Computed values

Calculations on an O atom (neighbours Zn at 2.02 Å (which has 5 O), Zn at 2.06 Å (4 O), In at 2.17 Å (5 O), In at 2.22 Å (6 O)) in low-density amorphous InGaZnO₄ (5.53 g/cm³) (quenched, defect-free, sample ID 6, 1 eV broadening applied, energy calibrant: measured ZnO peak) with LAK with a full core hole on r2SCAN geometries (remark: not checked against measurements; a learned potential made the glass) yield a cross section at the 1st of 3 maxima in the O K-edge NEXAFS spectrum of 1.27 Mb, an absolute height of the 2nd of 3 peaks in the oxygen K-edge absorption spectrum of 0.72 Mb and a maximum cross-section of the 3rd of 3 peaks in the O K-edge absorption spectrum of 0.46 Mb.
Calculations on an O atom (neighbours Ga at 1.81 Å (which has 4 O), Zn at 1.89 Å (4 O), Zn at 1.94 Å (4 O)) in amorphous In-Ga-Zn oxide (In:Ga:Zn = 5:1:6) (defect-free, quenched sample 6, 1 eV broadening, energy scale calibrated to ZnO's measured peak) with r2SCAN with half a core hole (remark: not checked against measurements; a learned potential made the glass) yield a cross section at the 1st of 3 maxima in the O K-edge NEXAFS spectrum of 0.89 Mb, an absolute height of the 2nd of 3 peaks in the oxygen K-edge absorption spectrum of 1.32 Mb and a maximum cross-section of the 3rd of 3 peaks in the O K-edge absorption spectrum of 0.48 Mb.